## Ta2Mo2GeSi (P4mm, #99)
AM05 results
calculated band gap: 0.0 eV

## AgYZn4 intermetallic (P6/mmm, #191)
HSE results
volume: 18 Å³ per atom

## ZrTe (zirconium telluride) (P4/nmm, #129)
GGA-PBEsol results
shear modulus (Hill average): 42.67 GPa
Young's modulus (Hill average): 104.3 GPa
elastic constant C11: 155.6 GPa
elastic constant C12: 83.82 GPa
elastic constant C13: 30.89 GPa
elastic constant C33: 57.87 GPa

## TiZrSSe3 (P3m1, #156)
BEEF-vdW results
volume: 25 Å³ per atom

## CdZn3SnO6 (cadmium zinc tin oxide) (R3m, #160)
r²SCAN results
calculated band gap: 0.3 eV

## Sr2TeH2 (I4/mmm)
HSE results
calculated smallest direct gap: 2.672 eV

## Sc4GaB3O12 (P-1, #2)
r²SCAN results
density: 3.414 g/cm³
mean distance to the nearest neighbour: 1.612 Å
lattice constant a: 5.129 Å
lattice constant b: 5.809 Å
lattice constant c: 8.055 Å
mean distance from the B site to its 6 nearest neighbours: 2.253 Å

## kawazulite (Bi2Te2Se), +1.8% shear, axes [11-20] and [1-100]
rVV10 results
lowest optical phonon at the zone centre (negative if imaginary): 35.81 cm⁻¹

## AlIn3Ge2S2 (C2, #5)
r²SCAN results
hole mass (harmonic mean over directions): 0.598 m_e

## MgCd5S6 (magnesium cadmium sulfide) (Cm, #8), (010) biaxial strain, ε = -2.4%
WC results
volume: 24 Å³ per atom

## Zr4Ag3AuZn4 intermetallic (Imm2, #44)
GGA-PBEsol results
volume: 17 Å³ per atom

## InAsO4 (I41/amd, #141)
MS2 results
hole mass (harmonic mean over directions): 3.037 m_e

## Y2SiGe3 (C2221)
BEEF-vdW results
density of states within about 0.4 eV of the Fermi level: 0.376 states/eV per atom
energy of mixing from YSi2 and YGe2 in the I41/amd structure: 19.86 meV/atom

## TiSiO4 (Cmmm, #65), +4.5% shear, axes [010] and [001]
PET-MAD-S 1.6 (machine-learned potential) results
energy relative to the unstrained cell: 7.515 meV/atom
shear stress: 5.923 GPa

## ScGe2 (scandium germanide) (Cmcm, #63), uniaxial [001] strain of +3.6%, laterally clamped
PET-OMAD-S (machine-learned potential) results
lowest optical phonon at the zone centre (negative if imaginary): 74.47 cm⁻¹

## Hf2HgI2Br2 (C2/m, #12)
PET-OMAD-S (machine-learned potential) results
volume: 31 Å³ per atom

## CaMgSe2 (calcium magnesium selenide) (R3m, #160)
PET-MAD-S 1.6 (machine-learned potential) results
lowest optical phonon at the zone centre (negative if imaginary): 105.1 cm⁻¹

## Cs5CuSbAs (R3m, #160)
EV93 results
mean electronic relative permittivity: 6.757
long-wavelength refractive index (mean over directions): 2.599

## WSi (P213)
GGA-PBEsol results
volume: 14 Å³ per atom

## Nb3Cu2 intermetallic (I4/mmm, #139)
r²SCAN results
volume: 16 Å³ per atom

## Zr2N2O (I4/mmm, #139)
r²SCAN results
volume: 18 Å³ per atom

## In2Al5As4Sb3 (R3m, #160)
GGA-PBEsol results
shear modulus (Hill average): 28.82 GPa
Young's modulus (Hill average): 74.06 GPa
elastic constant C11: 99.58 GPa
elastic constant C12: 38.36 GPa
elastic constant C13: 32.00 GPa
elastic constant C33: 112.9 GPa

## Hf3SiO8 (I-42m, #121)
r²SCAN results
volume: 11 Å³ per atom

## RuCuNiAl3 intermetallic (P3m1, #156)
r²SCAN results
density of states within about 0.2 eV of the Fermi level: 0.495 states/eV per atom
Drude plasma energy (mean over directions): 5.423 eV
Drude plasma energy (in the basal plane): 5.417 eV
Drude plasma energy (along c): 5.435 eV
resistivity times mean free path, ρλ (mean over directions): 9.554 10⁻¹⁶ Ω m²
resistivity times mean free path, ρλ (in the basal plane): 9.532 10⁻¹⁶ Ω m²